Calculated properties

formula & case & functional & remark & ¹¹⁵In quadrupolar coupling constant C_Q [MHz] \\
\hline
amorphous InGaZnO4 (cooled at 3 K/ps) & In atom (bonded to 6 O; 3.63 Å from the defect) at an O vacancy holding two H (charge 0; as two H on metals; the missing O was bonded to 1 In, 1 Ga and 2 Zn; nearest metals Ga at 1.9 Å, Zn at 2.2 Å, In at 2.4 Å, Zn at 2.5 Å and Ga at 3.5 Å) & HSE06 on r2SCAN geometries & such values missed their lab check, which had only other elements; a learned potential made the glass & -161 \\